DFT results

Q: What does DFT-r2SCAN give for monoclinic AlSrH4I in #12?
A: The principal component of the electric field gradient at the strontium site is -0.99 ×10²¹ V/m², the quadrupole asymmetry parameter for strontium is 0.87, the Sr quadrupolar coupling constant CQ (absolute value) is 7.28 MHz, the highest ν_NQR(Sr) is 1.13 MHz, the principal component of the electric field gradient at the aluminum site is 1.94 ×10²¹ V/m² and the quadrupole asymmetry parameter for aluminum is 0.42.

Task: estimate the DFT-r2SCAN result for trigonal PtRhSb2 in #164.
Answer: electronic DOS at the Fermi energy 0.45 per eV per atom

Q: What does DFT-r2SCAN give for cubic GaFe6Sc12 in #204?
A: The enthalpy of formation is -0.1 eV/atom.

Task: estimate the DFT-r2SCAN result for rhombohedral Co2Sb3 in #167.
Answer: d ln μ/d ln V of the magnetic moment μ 4.45 and K 111 GPa

Q: What does r2SCAN shifted to the HSE06 gap give for orthorhombic WMg2O5 in #63?
A: The static refractive index n(0) is 1.98, the electronic dielectric constant is 3.93, the optical constant n at 589 nm is 2.04, the Δn(λ → ∞) is 0.115, the optical birefringence at 589 nm is 0.124 and the Abbe coefficient is 24.

Task: estimate the r2SCAN shifted to the HSE06 gap result for Ca2RuIrO6 in C2/m.
Answer: index of refraction at 589 nm along a principal axis tilted 9° from a 2.39, refractive index n for 589 nm light polarised nearly perpendicular to (010) 3.17 and refractive index at 589 nm approximately along c* 3.39

Task: estimate the DFT-r2SCAN result for monoclinic CuAgOS in #11.
Answer: principal component of the electric field gradient at the oxygen site 4.01 ×10²¹ V/m², quadrupole asymmetry parameter for oxygen 0.74, O quadrupolar coupling constant CQ (absolute value) 2.48 MHz, highest ν_NQR(O) 0.686 MHz, principal component of the electric field gradient at the sulfur site -4.23 ×10²¹ V/m² and quadrupole asymmetry parameter for sulfur 0.18

Task: estimate the DFT-r2SCAN result for monoclinic Pt8Pd2Ru in #12.
Answer: C46 0.1 GPa

Q: What does r2SCAN with spin–orbit coupling give for trigonal AlGaRaO4 in #150?
A: The spin splitting of the valence band is 39 meV and the CB spin splitting is 0.00 meV.

Q: What does DFT-r2SCAN give for hexagonal Ir3ZrCa2 in #194?
A: The calculated fundamental gap including spin–orbit effects is 0.00 eV.

Q: What does DFT-r2SCAN give for hexagonal AgMg3 in #194?
A: The interband ε2 at 3 eV is 5.2 and the interband ε2 at 5 eV is 0.97.

Q: What does DFT-HSE06 give for triclinic CrSeO3F in #2?
A: The calculated minimum direct band gap is 4.20 eV.

Q: What does DFT-r2SCAN give for hexagonal Ga5Ba5Si in #187?
A: The Si 3p orbital occupancy per atom is 4.2 and the Si 3p-band center vs. EF (occupied states) is -0.96 eV.

Q: What does DFT-r2SCAN give for rhombohedral Am2ON in #166?
A: The N(EF) including spin-orbit coupling is 1.12 per eV per atom.

Q: What does DFT-r2SCAN give for Sr2Pt4ZnSi3 in P-4m2?
A: The mean Bader atomic volume of strontium is 16.8 Å3, the mean Bader atomic volume of platinum is 24.6 Å3, the mean Bader atomic volume of zinc is 13.1 Å3 and the mean Bader atomic volume of silicon is 13.6 Å3.

Q: What does DFT-r2SCAN give for monoclinic Sc6SbAs2Te3 in #12?
A: The cell volume per atom is 24 A^3/atom.

Task: estimate the DFT-r2SCAN result for Cu8O8(NO3) in Fmm2.
Answer: volume magnetization μ0M 0.055 T and spin polarisation at the Fermi level 98 %

Q: What does r2SCAN shifted to the HSE06 gap give for Na3Sc3RhO8 in R-3m?
A: The calculated energy difference ΔE (absorption onset minus band gap) is 0.15 eV, the threshold energy for direct absorption of 10 per micrometer is 3.66 eV, the linear absorption coefficient (direct transitions, 589 nm) is 4.3 per μm and the ideal PCE at 0.5 μm absorber thickness (direct transitions only) is 16.0 %.

Q: What does DFT-r2SCAN give for orthorhombic PbZn5Ce2 in #63?
A: The principal component of the electric field gradient at the lead site is -20.8 ×10²¹ V/m² and the quadrupole asymmetry parameter for lead is 0.26.

Task: estimate the DFT-r2SCAN result for hexagonal Sn2RhMg6 in #189.
Answer: mean Bader effective charge QB of Mg 1.47 e, mean Bader effective charge QB of Rh -4.16 e and mean Bader effective charge QB of Sn -2.34 e

Q: What does r2SCAN+rVV10 give for C16H24Mn3N22O10 in P-1?
A: The minimum oxygen–hydrogen bond distance d_min is 0.97 Å, the minimum carbon–hydrogen bond distance d_min is 1.08 Å, the shortest N–N bond length is 1.15 Å, the minimum carbon–oxygen bond distance d_min is 1.25 Å, the minimum carbon–nitrogen bond distance d_min is 1.34 Å and the shortest C–C bond length is 1.38 Å.

Q: What does r2SCAN+U give for vistepite (SnMn4H2Si4B2O18)?
A: The electron effective mass m* is 0.53 m_e.

Task: estimate the DFT-r2SCAN result for orthorhombic Al10Rh2Mg in #63.
Answer: mean imaginary dielectric constant ε₂ due to interband transitions at wavelengths of 800 to 2500 nm 54

Task: estimate the DFT-r2SCAN result for tetragonal Bi2AlHf4 in #140.
Answer: principal component of the electric field gradient at the hafnium site 9.47 ×10²¹ V/m², quadrupole asymmetry parameter for hafnium 0.25, Hf quadrupolar coupling constant CQ (absolute value) 772 MHz, highest ν_NQR(Hf) 164 MHz, principal component of the electric field gradient at the aluminum site 1.35 ×10²¹ V/m² and quadrupole asymmetry parameter for aluminum 0.00

Q: What does DFT-r2SCAN give for CaRuIrAs2 in I-4m2?
A: The electronic DOS at the Fermi energy is 0.37 per eV per atom.

Task: estimate the DFT-r2SCAN result for orthorhombic Zn2Rh2La3Si4 in #71.
Answer: shortest Si–Si bond length 2.39 Å, minimum zinc–silicon bond distance d_min 2.41 Å, minimum rhodium–silicon bond distance d_min 2.42 Å, minimum lanthanum–silicon bond distance d_min 3.20 Å and minimum lanthanum–zinc bond distance d_min 3.23 Å

Task: estimate the DFT-r2SCAN result for Y4Pd3Au in Pmm2.
Answer: interband ε2 at 0.5 eV 44, interband ε2 at 0.75 eV 45, interband ε2 at 1 eV 30, interband ε2 at 1.25 eV 24, interband ε2 at 1.5 eV 17 and interband ε2 at 2 eV 13

Q: What does DFT-r2SCAN give for triclinic Au4PtPd7 in #2?
A: The calculated fundamental gap including spin–orbit effects is 0.00 eV.

Task: estimate the r2SCAN+U result for Na3CoSc3O8 in R-3m.
Answer: θCW -3.4 K

Q: What does r2SCAN+rVV10 give for monoclinic VPtSe4 in #8?
A: The mean Bader atomic volume of platinum is 17.3 Å3, the mean Bader atomic volume of vanadium is 9.7 Å3 and the mean Bader atomic volume of selenium is 25.6 Å3.

Task: estimate the r2SCAN+rVV10 result for hexagonal TiTe2 in #186.
Answer: N(EF) including spin-orbit coupling 0.48 per eV per atom

Task: estimate the DFT-r2SCAN result for hexagonal Ga3Sc in #194.
Answer: N_3d(EF) of Sc in states/(eV·Sc atom) 0.51, N_4s(EF) of Ga in states/(eV·Ga atom) 0.043 and N_4p(EF) of Ga in states/(eV·Ga atom) 0.18